Calculated properties

bare α-quartz SiO2(0001), closed by siloxane bridges, recoil ejection of O from the surface, T = 0 K, cell area A = 1.44 nm², E_recoil = 10.5 eV, outward and ⊥ surface, outermost O bound to 2 substrate Si atoms, single trajectory
functional: r2SCAN molecular dynamics
displacement of O along the outward surface normal after 4.93 fs: 0.54 Å
displacement of O along the outward surface normal after 10.93 fs: 1.06 Å
displacement of O along the outward surface normal after 20.11 fs: 1.56 Å
displacement of O along the outward surface normal after 33.93 fs: 2.04 Å
displacement of O along the outward surface normal after 54.65 fs: 2.52 Å